At the HSE06-D3(BJ)//r²SCAN+rVV10 level, the reaction O-AlMe2* + MeNH2 → O-AlMe(NHMe)* + CH4 (co-reactant's ligand exchange; following O-H* + AlMe3 → O-AlMe2* + CH4; the grafted Al is bonded to one O and one OH of the surface) on low-cristobalite SiO2(101) carrying 4.9 single (Q³) SiOH groups per 100 Å² (computational cell spanning 1.63 nm^2) (remark: not checked against measurements; includes a rearrangement of the surface) shows a pre-reaction adsorption energy (negative = energetically favorable) of -1.19 eV.